With AM05, we obtain for ordered Rh$_{7}$Si$_{0.5}$Ge$_{0.5}$ (Fmm2) (remark: doubtful: it includes the strain energy of another functional's geometry) an energy of mixing from Rh7Ge and Rh7Si in the Pmm2 structure of -0.323 meV/atom.